compound	system	method	remark	indium-115 quadrupolar coupling C_Q [MHz]	EFG asymmetry parameter η
low-density non-crystalline InGaZnO$_4$ (mass density 5.53 g/cm³)	In atom (with a share of the trapped electrons; neighbours O at 2.18, 2.28 and 2.42 Å; nearest metal Ga at 3.05 Å; 3.42 Å from the defect) at interstitial H (charge -1; as a hydroxyl; nearest metals Zn at 2.4 Å, Zn at 2.5 Å, Zn at 2.6 Å, In at 3.3 Å and Ga at 3.4 Å)	r2SCAN	such values missed their lab check, which had only other elements; a learned potential made the glass; it may ionize in a larger cell; metals trap two of the electrons, and in HSE06 such forms are almost never as stable as charge +1; includes a lasting rearrangement of the glass	-223	0.55